Calculations on Ba2SrCaZr4O12 (space group I4/mmm) with DFT (PBE) (remark: doubtful) yield a m_h* (harmonic average over directions) of 1.261 m_e.
Calculations on trigonal Ga₂NP(112̄0) (space group P3m1) (thickness t = 5.3 Å) with DFT (r2SCAN) yield an average nearest-neighbor distance of 2.000 Å, a vertical distance between the film's topmost and bottommost nuclei of 4.310 Å and a shortest interatomic contact of 1.851 Å.
With DFT (PBE), we obtain for orthorhombic HfZrSiN₄ (space group I2₁2₁2₁) an E_form of -1.44 eV/atom.
With DFT (PBEsol), we obtain for a neutral missing oxygen atom (next to 1 Ag and 3 Fe) in tetragonal AgInFe₄O₈ (space group I4̄m2) (28-atom host supercell) (remark: doubtful: the moment doesn't fit the electron count, so bands are partly filled on this k-mesh) a total magnetic moment per cell of 2.567 μ_B and a maximum local spin moment of 3.698 μ_B.
Calculations on the (100) surface of Ga3As2Sb (space group I-4m2) (8.4 Å film) with DFT (PBE) yield an E_vac − E_VBM of 4.70 eV.
Calculations on an ultrathin sheet of rhombohedral Sb₂Se₂Te (space group R3m) (1L) with r2SCAN+D4 yield a theoretical bandgap of 0.98 eV.
Calculations on the (110) surface of RuCuAl2 (space group Cmme) (8.7 Å film) with DFT (PBEsol) yield a D(E) averaged from about 0.2 eV below to about 0.2 eV above E_F of 0.523 states/eV per atom.
With DFT (PBEsol), we obtain for β-Ge3N4 (space group P63/m) a mean atomic volume of 12.4 Å³ per atom.